[DFT (r2SCAN)] Cs4Au6S5 (P31m), at 0.5 GPa: calculated minimum direct band gap = 2.582 eV